Computed values

| formula | symmetry | functional | remark | magnetization M [μB/atom] |
|---|---|---|---|---|
| YMgI₅ | I4/m | r2SCAN+rVV10 | - | 0.00 |
| Tl₃BiTeS₂ | P2₁2₁2₁ | r2SCAN+rVV10 | - | 0.00 |
| Ni3RhSb8 | P2/m | r2SCAN | - | 0.00 |
| TcRhAlSi | Pmma | r2SCAN | - | 0.00 |
| Li7Mg2Ga7O16 | P2/m | PBEsol | - | 0.00 |
| cubic double perovskite barium bismuthate | - | r2SCAN | - | 0.00 |
| RbRaBaPt | P3m1 | r2SCAN+rVV10 | - | 0.00 |
| β-LiPb | - | r2SCAN+rVV10 | - | 0.00 |
| CaPd₆Bi | Fm3̄m | r2SCAN | - | 0.00 |
| CsCaHfF₇ | Imma | r2SCAN | - | 0.00 |
| ordered BaZr₀.₅Ti₀.₅O₃ | Fm3̄m | r2SCAN+rVV10 | - | 0.00 |
| CaCuAs | P4/nmm | r2SCAN | - | 0.00 |
| ordered CuAlSe₀.₅S₁.₅ | C2 | r2SCAN+rVV10 | - | 0.00 |
| ScGaN2 | Pmc21 | HSE06 | - | 0.00 |
| ScGeSbO₆ | P312 | r2SCAN | - | 0.00 |
| KNa₂AlH₆ | R3 | r2SCAN | - | 0.00 |
| Sr₃(BO₃)As | P6₃/mmc | r2SCAN | - | 0.00 |
| CdBe₂SiSe₅ | P1 | r2SCAN | - | 0.00 |
| potassium dihydrogen vanadate | Fdd2 | HSE06 | - | 0.00 |
| tetragonal TlInSe2 | I4/mcm | r2SCAN+rVV10 | - | 0.00 |
| Pt₂GaSn₂ | P3̄m1 | r2SCAN | - | 0.00 |
| Ba5Ta2Nb2O15 | P-3m1 | r2SCAN | - | 0.00 |
| Gd2Pt | Pnma | r2SCAN | - | 5.08 |
| TbCoC₂ | Amm2 | r2SCAN | 4f moments left out | 0.00 |